compound  system  method  remark  stable charge state q at EF = EV (Si0.75Ge0.25) [e]  equilibrium charge state with EF at the conduction band edge of Si0.75Ge0.25 [e]
interstitial H near the interface of SiO2 on Si0.75Ge0.25(110) strained to Si  9.5 Å into the Si0.75Ge0.25 from interface 2, bonded to 2 Si at charge +1, bonded to 1 Si at charge -1  hybrid DFT (HSE06)  one site in one model; shallow levels aren't counted  1  -1
Ti on Si's site near the interface of pseudomorphic Si0.75Ge0.25 on Si(001)  2.1 Å into the Si0.75Ge0.25 from interface 1, at a site bonded to 4 Si  HISS  one site in one model; shallow levels aren't counted  0.00  -1
interstitially incorporated H close to where the HfO2/SiO2 stack meets a strained Si0.75Ge0.25(001) layer pseudomorphic to Si  0.0 Å into the Si0.75Ge0.25 from interface 1, the upper (001) face of Si0.75Ge0.25 against SiO2, bonded to 1 Ge + 1 Si at charge +1, bonded to 1 Si at charge -1  DFT (r2SCAN)  one site in one model; shallow levels aren't counted  1  -1